Calculated properties

DFT (r2SCAN) predicts that CeCs2I3Br3 (P1) has a mean shortest distance from I to any other atom of 3.035 angstrom.